First-principles data

* Sn5C3 (space group P-43m): PET-MAD-S 1.6 (machine-learned potential) minimum optical phonon frequency ω_min at the Γ point (imaginary modes negative) 77.53 cm^-1
* zinc-blende GaSb (space group F-43m, #216), biaxial ε_∥ = +1.5%, (110) plane: revPBE+D3(BJ) calculated band-gap energy 0.00 eV; vs experimental value: unstrained GaSb (F-43m): band gap 0.73 eV (298 K)